First-principles data

| Formula | Symmetry | Case | Functional | Remark | Result | experimental value |
|---|---|---|---|---|---|---|
| (11-20) ordered Cd0.2Zn0.8Se0.4Te0.6 surface | No. 160 | 8.4-Å-thick slab | HISS | - | theoretical lowest direct band-gap energy E_dir 2.842 eV | - |
| lead selenide | No. 194 | - | SCAN | doubtful: it includes the strain energy of another functional's geometry | formation enthalpy -0.6 eV per atom | PbSe (Fm-3m): formation enthalpy = -102.9 kJ/mol (298 K) |
| (1 1 0) cesium sodium iron chloride double perovskite surface | No. 225 | 7.3-Å-thick slab | r2SCAN | - | electron affinity 5.0 eV | - |
| NaTl2CrCl6 | P-3m1 | (10-10) surface, 11.9 Å film | PBEsol | - | theoretical bandgap energy 1.7 eV | - |
| Mg-Sc-Au compound MgSc3Au2 | No. 123 | - | MS-B86bl | - | density of states N(E) averaged over approximately E_F ± 0.2 eV 0.744 states/eV per atom | - |
| Nb-Ni compound NbNi8 | No. 139 | (1 0 0) face, 7.5-Å-thick slab | HSE06 | doubtful | E_vac − E_F 4.3 eV | - |
| L12 NiFe3 | No. 221 | - | MACE-MPA-0 (machine-learned potential) | - | volume per atom 12 Å3/atom | - |
| ordered Rb0.5K1.5AuP | No. 6 | potassium-site cesium (site 2 of 3), 1-in-12 replacement | DD-r²SCANH | - | theoretical largest gap near E_F 1.935 eV; theoretical highest occupied to lowest unoccupied eigenvalue gap 1.935 eV | - |
| titanium tantalum niobium carbide Ti2TaNbC3 | No. 160 | neutral tantalum-site vacancy, supercell size: 28 atoms | r2SCAN | - | mean outward relaxation of the nearest neighbours around the defect 0.064 angstrom; maximum atomic displacement in the host lattice 0.116 angstrom | - |
| zirconium molybdate | No. 164 | molybdenum-site arsenic, 16.7% As doping | TASK | - | net spin magnetic moment per cell 0.998 Bohr magnetons; maximum local spin moment 0.551 Bohr magnetons | - |
| (0 1 0) ordered Cd0.8Zn0.2Se0.2Te0.8 surface | No. 8 | 4.5-Å-thick slab | HSE06 | - | theoretical lowest direct band-gap energy E_dir 2.812 eV | - |
| nickel cobalt germanide NiCo2Ge2 | No. 187 | (11-20) face, 5.8-Å-thick slab | HSE06 | not the ground state; doubtful: it includes the strain energy of another functional's geometry | surface energy γ 1.2 J m⁻² | - |
| hafnium titanium tantalum nitride Hf2TiTaN | No. 123 | - | HSEsol | - | density of states N(E) averaged over approximately E_F ± 0.4 eV 0.481 states/eV per atom | - |
| yttrium platinum phosphide Y2Pt6P | No. 166 | - | PET-OMAD-S (machine-learned potential) | without LO-TO splitting | highest-frequency Γ mode without LO–TO splitting 439 cm⁻¹ | - |
| Pt2Ge | P31m | Be substituting for Ge (site 1 of 2), 1 in 9 | N12 | - | density of states N(E) averaged over approximately E_F ± 0.4 eV 0.333 states/eV per atom | - |
| tin sulfide Sn4S5 | No. 87 | - | HSE06 | - | density of states N(E) averaged over approximately E_F ± 0.2 eV 0.321 states/eV per atom | - |
| V2SeS3H2 | No. 6 | - | HSE06+BSE | - | median energy of optical excitations 3.636 eV | - |
| Nb-W-Mo compound NbW4Mo2 | No. 42 | - | PET-OMAD-S (machine-learned potential) | - | bulk elastic modulus 261 GPa | - |
| MgGeSn2O6 | No. 146 | tin-site gallium (site 2 of 2), 1-in-8 replacement | PBEsol+SOC | - | net spin magnetic moment per cell 0.999 Bohr magnetons; maximum local spin moment 0.279 Bohr magnetons; magnitude of the largest atomic orbital magnetic moment 0.000 Bohr magnetons | - |
| sodium aluminum selenide NaAlSe2 | No. 12 | neutral selenium-site vacancy (4-fold site), 32-atom cell, μ_i = μ_i(pure element) | r²SCAN+D4 | doubtful: it includes the strain energy of another functional's geometry | E_f 3.3 eV | - |
| Sr-Pd-Au compound SrPd2Au4 | No. 139 | - | PBEsol | - | bulk elastic modulus 128 GPa | - |
| Ta-Ir compound TaIr | No. 51 | iridium-site copper (site 1 of 2), 1-in-12 replacement | r²SCAN+rVV10 | - | substitutional energy 1.5 eV | - |
| AlSiO3 | No. 162 | - | TASK | - | conduction-band effective mass 1.28 m0 | - |
| NbMnCoGa | F-43m | (110) surface, 8.3 Å film | LDA | doubtful: it includes the strain energy of another functional's geometry | surface energy γ 2.7 J m⁻² | - |
| La-Pt-Ga compound LaPtGa2 | - | (001)-oriented slab, about 9 Å thick, orientation given in the ordered crystal's axes, with aluminum in place of the outermost gallium | HSE06 | - | density of states N(E) averaged over approximately E_F ± 0.2 eV 0.736 states/eV per atom | - |
| (1 0 0) AcBr2I surface | No. 63 | 9.6-Å-thick slab | TASK | - | electron affinity 1.7 eV | - |
| CuSr2O2ClBr | No. 107 | - | r2SCAN | - | density of states N(E) averaged over approximately E_F ± 0.4 eV 0.126 states/eV per atom | - |
| (1 1 0) ordered FrBr0.4I0.6 surface | No. 12 | 10.1-Å-thick slab | r2SCAN | - | theoretical bandgap energy 3.9 eV | - |
| PbSn3Se2Te2 | No. 42 | - | PET-OMat-S (machine-learned potential) | - | formation enthalpy -0.4 eV per atom | - |
| Sr-Mg-Pt-Ga compound SrMgPtGa2 | No. 44 | - | MACE-MPA-0 (machine-learned potential) | without LO-TO splitting | highest-frequency Γ mode without LO–TO splitting 226 cm⁻¹ | - |
| Ru-Rh-Co-Al compound Ru3Rh2CoAl6 | No. 71 | - | MACE-MPA-0 (machine-learned potential) | - | lowest zone-centre optic mode frequency (negative when imaginary) 139.5 cm⁻¹ | - |
| Ca3Zn2Ga | P4/mmm | (110) surface, 7.6 Å film | PBEsol | - | E_vac − E_F 3.2 eV | - |